Simulation summary

Crystal & Space group & Theory & Result \\
\hline
YZr5Ru6 & Cmmm, orthorhombic & r²SCAN & optical reflectivity R at 450 nm 47 %; optical reflectivity R at 550 nm 48 %; optical reflectivity R at 633 nm 54 %; optical reflectivity R at 650 nm 55 % \\
Sc2NiS & Cmcm & r²SCAN & worst-axis resistivity scaling figure of merit ρ_0 × λ 54.7 ×10⁻¹⁶ Ω m² \\